First-principles data

- C4H12Cl2PtS2 (space group P21/c): SCAN theoretical band gap 3.0 eV
- carbon dioxide (CO2) (space group Pnma, orthorhombic), initial space group Pna21: SevenNet-l3i5+D3(BJ) (machine-learned potential) (remark: doubtful: it relaxed to a cell whose proportions differ from the given one's by over 8%) E_form -1.3 eV/atom
- S (space group C2/c), -1.5% biaxial strain in the (100) plane: rev-vdW-DF2 effective mass of electrons 0.65 m_e
- YbCuIn2 (space group Cmcm, orthorhombic): HSEsol (remark: doubtful) electronic density of states near the Fermi level (within about 0.2 eV) 0.256 states/eV per atom